First-principles data

compound; system; method; remark; quadrupole coupling C_Q of ⁶⁷Zn [MHz]
low-density amorphous InGaZnO₄ (5.24 g/cm³); "Zn atom (bonded to 4 O; 3.95 Å from the defect) at an O vacancy holding two H (charge 0; as two H on metals; the missing O was bonded to 2 Ga and 2 Zn; nearest metals Ga at 1.8 Å, Zn at 2.1 Å, Ga at 2.7 Å, Zn at 2.7 Å and Zn at 3.6 Å)"; LAK on r2SCAN geometries; "such values missed their lab check; a learned potential made the glass; includes a lasting rearrangement of the glass"; -23.7